the transition state of the gas-phase ligand exchange MoOF4 + Al(CH3)3 → MoO(CH3)F3 + Al(CH3)2F, singlet path, step 2 of 2 | ωB97X-D3(BJ) | r(Al–F) for the bond made in the reaction 1.71 Å | Al-F Mayer bond order (bond formed by the reaction) 0.79